Calculated properties

We ran ωB97M(2) with measured sublimation enthalpies on the reaction MoO2F2(g) + 3/2 Si2H6(g) → Mo(s) + SiF2(g) + 2 SiO(g) + 9/2 H2(g) (remark: the same calculation in ωB97M-V missed its lab check) and found that its enthalpy of reaction at 298 K is 0.73 eV.
We ran ωB97M(2) with measured sublimation enthalpies on the reaction Ru(EtCp)(dmpd)(g) + 14 NH3(g) → Ru(s) + 14 HCN(g) + 24 H2(g) (dmpd: 2,4-dimethylpentadienyl) (remark: the same calculation in ωB97M-V missed its lab check) and found that its enthalpy of reaction at 298 K is 25.59 eV.